Crystal	Method	Remark	Result
NH2NH* → NH2N* + H* on W(110)	harmonic transition-state theory on r2SCAN+rVV10//rev-vdW-DF2	the same calculation in rev-vdW-DF2 missed its lab check on barriers	log10 of the forward rate coefficient in s⁻¹ at 200 °C 3.8; log10 of the forward rate coefficient in s⁻¹ at 300 °C 5.5; log10 of the forward rate coefficient in s⁻¹ at 400 °C 6.7; log10(k_rev/s⁻¹) at 300 °C, per site at unit coverages -3.0
reaction AlCpCl* → Al(Cp)* + Cl* on Al-terminated RuAl(100)	harmonic transition-state theory on rev-vdW-DF2	this method missed its lab check on barriers	log10 of the forward rate coefficient in s⁻¹ at 200 °C 9.4; log10 of the forward rate coefficient in s⁻¹ at 300 °C 10.0; log10 of the forward rate coefficient in s⁻¹ at 400 °C 10.4